According to r2SCAN on HSE06 geometries, a tungsten–aluminum defect pair ($\mathrm{W_{Hf}}$–$\mathrm{Al_{Zr}}$) in ordered Hf$_{0.5}$Zr$_{0.5}$O$_2$ (space group Pc, No. 7) (polar orthorhombic phase, Hf and Zr in alternate (001) planes, charge -2, spin 3/2, about C1 symmetry, nucleus: O with 1 Hf at 2.03 Å and 2 Zr at 2.03 to 2.14 Å, 2.89 Å from the atom with the most spin) (remark: the sign means little, as η is near 1) has a ¹⁷O quadrupole coupling constant of 0.78 MHz.
According to rev-vdW-DF2, AlH(CH$_3$)$_2$ on Al-terminated RuAl(100) with 14.9 preadsorbed Al atoms per nm² (1.07 nm² cell) (remark: this method missed its lab check on clean surfaces; the layer is metastable) has an adsorption energy ΔE$_{ads}$ (exothermic negative) of -1.46 eV and a change in E$_{ads}$ with respect to the pristine surface (positive = less strongly bound) of 0.53 eV.
At the LAK on r2SCAN geometries level, a Ga atom (bonded to 4 O; 3.34 Å from the defect) (the higher in coupling of 2 such) at an O vacancy (charge 0; the missing O was bonded to 3 Ga; nearest metals Ga at 1.4 Å, Ga at 1.5 Å, Ga at 2.3 Å, Ga at 3.3 Å and Ga at 3.3 Å) in am-Ga$_2$O$_3$ (remark: such values missed their lab check; a learned potential made the glass) shows a ⁷¹Ga C_Q of 11.9 MHz.
At the PBEsol ΔSCF on r2SCAN geometries level, B on Si's site next to Si on Hf's site in HfSiO4 (space group I41/amd) (charge -1, atom: B with 4 O at 1.45 to 1.57 Å, part of the defect) (remark: such values missed their lab check, which had only other elements) shows a B 1s XPS chemical shift vs. B on the Si site (q = -1) of 0.34 eV.
According to r2SCAN+rVV10, a rearranged form of fluorinated rutile TiO2(110), with terminal F and bridging F, after replacing 2.6 O per nm² by 2 F each (1.15 nm² cell) (remark: a rebuilt layer, which a real surface needn't reach; sensitive to the slab's thickness) has a modification-induced vacuum level shift, measured against the potential deep inside the slab of 0.10 eV.
According to DFT (PBEsol), the band of the bend of SiH bonded to three Si (4 modes per cell) at the reacting site before the step O-H* + O-MoO2Cl* → (O)2MoO2* + HCl (earlier: MoO2Cl2 binds at O-H and loses Cl as HCl) on Si(100)-(2×1), with one OH and one H on each dimer, and every OH on the same side of the row (1.2 nm² cell) (remark: another conformer than in r2SCAN+rVV10) has an intensity-weighted mean harmonic frequency of 578 1/cm.
At the HSE06 on r2SCAN geometries level, an O atom (bonded to 1 Ga and 3 Zn; 3.16 Å from the defect) at an O vacancy holding one H (charge -1; as H on metal; the missing O was bonded to 2 In and 2 Zn; nearest metals Zn at 1.7 Å, Zn at 2.0 Å, In at 2.3 Å, In at 2.4 Å and Ga at 3.5 Å) in amorphous mixed oxide of indium, gallium and zinc in the atomic proportions 5:1:3 (remark: such values missed their lab check; a learned potential made the glass; it may ionize in a larger cell; metals trap two of the electrons, and in HSE06 such forms are almost never as stable as charge +1) shows a ¹⁷O quadrupole coupling constant (C_Q) of 3.50 MHz.
At the PBEsol on r2SCAN geometries level, K in solid solution in titanium disilicide (space group Cmcm, No. 63) (rich limits set by the pure elements or spontaneous vacancies, ignoring other compounds) (remark: the same calculation in r2SCAN missed its lab check) shows an equilibrium activation energy Q for diffusion via Si vacancies in the Ti-rich limit, measured from its lowest-energy site of 0.48 eV and a Si-rich equilibrium activation enthalpy of diffusion via V_Si, with its most stable site as the zero of energy of 2.94 eV.